{"compound": "Pt2Ni3Cu", "system": "slab cut parallel to the (001) plane, thickness ≈ 12 Å, indexed as {101} in the underlying tetragonal cell, Ir substituted for the outermost Ni", "method": "RPBE", "net spin moment [μ_B/atom]": 0.27}
{"compound": "pyrite-type palladium diselenide", "system": "(100)-oriented surface, 12.4 Å slab", "method": "DFT-PBEsol", "surface energy [J/m2]": 0.36}
{"compound": "gallium arsenide (GaAs)", "method": "HSE06@PBE", "calculated direct band gap [eV]": 0.844, "experiment": "band gap = 1.42 eV (300 K)"}
{"compound": "ordered Mg0.5Zn0.5O", "space_group": "P3m1", "system": "manganese substituting for zinc (Mn_Zn), site fraction 1/9", "method": "DFT-PBEsol", "lattice parameter a [Å]": 3.272, "lattice parameter c [Å]": 5.141, "⟨dNN⟩ (dopant site, 4-fold coordination) [Å]": 2.026, "change in cell volume per atom [%]": 0.501}
{"compound": "copper iron selenide (CuFeSe2)", "space_group": "P3m1", "system": "(11-20)-oriented surface, 5.9 Å slab", "method": "DFT-PBE", "average distance from each atom to its closest neighbor [Å]": 2.340, "film thickness measured between the outermost atomic centers [Å]": 4.556, "shortest interatomic distance [Å]": 2.323}
{"compound": "ordered CdS0.5Te0.5", "space_group": "R3m", "system": "(11-20)-oriented surface, 4.4 Å slab", "method": "DFT-PBEsol", "valence band maximum below the vacuum level [eV]": 5.75}
{"compound": "NbMoWS6", "space_group": "P1", "method": "PBE+D3(BJ)", "V/N [Å3/atom]": 17.5}
{"compound": "triiron nitride (Fe3N)", "space_group": "P6_322", "method": "DFT-PBE", "lattice parameter a [Å]": 4.654, "lattice parameter c [Å]": 4.314, "experiment": "a = 4.693, c = 4.371 Å (ε)"}
{"compound": "CrMo2B12", "space_group": "Immm", "method": "SevenNet-0 (machine-learned potential)", "V/N [Å3/atom]": 8.3}
{"compound": "ordered Pd2Ge0.5Si0.5", "space_group": "P-6", "system": "zinc substituting for germanium (Zn_Ge) (site 3 of 3), site fraction 1/6", "method": "DFT-r2SCAN", "remark": "doubtful: it includes the strain energy of another functional's geometry", "energy of substitution [eV]": 0.29}
{"compound": "InGa3Se3S", "space_group": "P3m1", "system": "phosphorus substituting for selenium (P_Se) (site 1 of 3), site fraction 1/12", "method": "PBE+D3(BJ)", "remark": "doubtful: the moment doesn't fit the electron count, so bands are partly filled on this k-mesh", "total magnetic moment per cell [μ_B]": 0.556, "largest local spin magnetic moment μ_spin [μ_B]": 0.064}
{"compound": "rock-salt ZnO", "space_group": "Fm-3m", "system": "(110) surface, 7.6 Å film", "method": "PBEsol+D3(BJ)", "calculated Eg [eV]": 0.00, "experiment": "bulk ZnO (phase not stated): band gap = 3.4 eV (Zn-excess phosphor)"}